Calculated properties

| formula | symmetry | case | functional | result | experiment |
|---|---|---|---|---|---|
| Al2MgZr | P4/mmm | (212) slab | r2SCAN meta-GGA | surface energy 1.64 J/m² | - |
| Ba2IP | R-3m | - | r2SCAN+rVV10 | density 4.50 g/cm³; energy above competing phases -84 meV/atom; cohesive energy 4.07 eV/atom | density 4.48 g/cm³ (anti-α-NaFeO2 type) |
| Cs2Mg2O12S3 | P6_3 | - | DD-r2SCANH with spin-orbit coupling | calculated band gap 9.72 eV | - |
| CuMn4Sb2Sn2 | Pmm2 | - | r2SCAN meta-GGA | magnetic moment 1.60 μB per atom | - |